Q: What does r2SCAN give for LaScRuSi₂ (I4̄m2, No. 119)?
A: The lightness in the CIE L*a*b* color space is 77, the a* value is 1, the color parameter b* is 3 and the CIELAB chroma C* is 3.

Q: What does r2SCAN give for LaRhIrSnP (P4/nmm)?
A: The lightness in the CIE L*a*b* color space is 72, the a* value is 3, the color parameter b* is 0.00 and the CIELAB chroma C* is 3.

Task: estimate the r2SCAN+rVV10 result for Sr₆IrPt (Amm2, No. 38).
Answer: lightness in the CIE L*a*b* color space 76, a* value -1, color parameter b* 9 and CIELAB chroma C* 9

Task: estimate the r2SCAN result for TiNiPd3 (C2/m).
Answer: lightness in the CIE L*a*b* color space 83, a* value -1, color parameter b* -2 and CIELAB chroma C* 3

Task: estimate the r2SCAN result for La₂Cu₃InGe₄ (P4̄m2, No. 115).
Answer: lightness in the CIE L*a*b* color space 78, a* value 0.00, color parameter b* 0.00 and CIELAB chroma C* 0.00

Task: estimate the r2SCAN result for W10GeSi5 (I422).
Answer: lightness in the CIE L*a*b* color space 78, a* value 3, color parameter b* 1 and CIELAB chroma C* 3

Task: estimate the r2SCAN result for Ni₃InTe₂ (I4/mmm, No. 139).
Answer: lightness in the CIE L*a*b* color space 78, a* value 0.00, color parameter b* 1 and CIELAB chroma C* 1

Q: What does r2SCAN give for YPd₇Zn₅ (Imm2, No. 44)?
A: The lightness in the CIE L*a*b* color space is 80, the a* value is 0.00, the color parameter b* is 3 and the CIELAB chroma C* is 3.

Q: What does r2SCAN give for Pd₂AuSn₄ (R3̄m, No. 166)?
A: The lightness in the CIE L*a*b* color space is 85, the a* value is -4, the color parameter b* is -3 and the CIELAB chroma C* is 5.

Task: estimate the r2SCAN result for NbIr (Pmma, No. 51).
Answer: lightness in the CIE L*a*b* color space 79, a* value 0.00, color parameter b* -1 and CIELAB chroma C* 2

Q: What does r2SCAN give for La₂Pt₃ (Immm, No. 71)?
A: The lightness in the CIE L*a*b* color space is 73, the a* value is 2, the color parameter b* is 0.00 and the CIELAB chroma C* is 2.

Task: estimate the r2SCAN+rVV10 result for La₂Te (I4/mmm, No. 139).
Answer: lightness in the CIE L*a*b* color space 79, a* value -3, color parameter b* 19 and CIELAB chroma C* 19

Q: What does r2SCAN give for MgAuGa₅ (P4/mmm, No. 123)?
A: The lightness in the CIE L*a*b* color space is 90, the a* value is 1, the color parameter b* is -3 and the CIELAB chroma C* is 3.

Task: estimate the r2SCAN result for Zr3Ni4Ge2Si2 (Immm).
Answer: lightness in the CIE L*a*b* color space 76, a* value -2, color parameter b* 2 and CIELAB chroma C* 3

Task: estimate the r2SCAN result for Sr₂Pd₄AuGa₃ (P4̄m2, No. 115).
Answer: lightness in the CIE L*a*b* color space 82, a* value 1, color parameter b* 10 and CIELAB chroma C* 10

Task: estimate the r2SCAN result for KPd2P2 (C2/m).
Answer: lightness in the CIE L*a*b* color space 70, a* value -3, color parameter b* -1 and CIELAB chroma C* 3

Task: estimate the r2SCAN result for ordered Mg₀.₈Zn₀.₂Cu (P4/mmm, No. 123).
Answer: lightness in the CIE L*a*b* color space 89, a* value 2, color parameter b* -1 and CIELAB chroma C* 3

Q: What does r2SCAN give for La₂MgAl₃ (P6₃/mmc, No. 194)?
A: The lightness in the CIE L*a*b* color space is 84, the a* value is -3, the color parameter b* is 1 and the CIELAB chroma C* is 3.

Q: What does r2SCAN give for SrPdGa (Pbcm, No. 57)?
A: The lightness in the CIE L*a*b* color space is 83, the a* value is -2, the color parameter b* is 5 and the CIELAB chroma C* is 5.

Q: What does r2SCAN give for ordered NbW₀.₂₅Mo₀.₇₅ (P4/mmm, No. 123)?
A: The lightness in the CIE L*a*b* color space is 79, the a* value is 3, the color parameter b* is -2 and the CIELAB chroma C* is 3.

Q: What does r2SCAN give for Ni₅RhPt₄ (P4/mmm, No. 123)?
A: The lightness in the CIE L*a*b* color space is 87, the a* value is 1, the color parameter b* is 2 and the CIELAB chroma C* is 3.

Task: estimate the r2SCAN result for LaRhPtGa2 (P4/nmm).
Answer: lightness in the CIE L*a*b* color space 76, a* value -1, color parameter b* -3 and CIELAB chroma C* 3

Task: estimate the r2SCAN result for ordered CaIn₀.₅Ga₀.₅ (Fm3̄m, No. 225).
Answer: lightness in the CIE L*a*b* color space 83, a* value 9, color parameter b* 8 and CIELAB chroma C* 12

Task: estimate the r2SCAN result for Ti₆MoRu₅ (Immm, No. 71).
Answer: lightness in the CIE L*a*b* color space 83, a* value -2, color parameter b* 2 and CIELAB chroma C* 3

Q: What does r2SCAN give for SmPtP (P-6m2)?
A: The lightness in the CIE L*a*b* color space is 70, the a* value is 0.00, the color parameter b* is 9 and the CIELAB chroma C* is 9.

Task: estimate the r2SCAN result for Ti₄GeC₂S (P6̄m2, No. 187).
Answer: lightness in the CIE L*a*b* color space 77, a* value -1, color parameter b* 8 and CIELAB chroma C* 9

Task: estimate the r2SCAN result for ScZr₂ (C2/m, No. 12).
Answer: lightness in the CIE L*a*b* color space 82, a* value 0.00, color parameter b* 0.00 and CIELAB chroma C* 0.00

Task: estimate the r2SCAN+rVV10 result for RaLaCl₄ (C2/c, No. 15).
Answer: lightness in the CIE L*a*b* color space 48, a* value 4, color parameter b* 12 and CIELAB chroma C* 13

Q: What does r2SCAN give for BiO₂ (bismuth dioxide) (I4/m, No. 87)?
A: The lightness in the CIE L*a*b* color space is 43, the a* value is -4, the color parameter b* is 1 and the CIELAB chroma C* is 4.

Task: estimate the r2SCAN result for YZrFe₄ (F4̄3m, No. 216).
Answer: lightness in the CIE L*a*b* color space 80, a* value 3, color parameter b* 4 and CIELAB chroma C* 6

Task: estimate the r2SCAN result for Zr₃RuCu₂ (P3̄m1, No. 164).
Answer: lightness in the CIE L*a*b* color space 78, a* value 2, color parameter b* 5 and CIELAB chroma C* 5

Task: estimate the r2SCAN result for Mg₂Au (P6̄2m, No. 189).
Answer: lightness in the CIE L*a*b* color space 92, a* value -2, color parameter b* 2 and CIELAB chroma C* 3